DFT results

* In1 Ir3 (Pm3̄m): rev-vdW-DF2 (remark: doubtful) mean Fermi velocity 3.152 10⁵ m/s
* B1 In4 P3 Sb2 (R3m): PET-OMat-S (machine-learned potential) energy of formation 0.2 eV per atom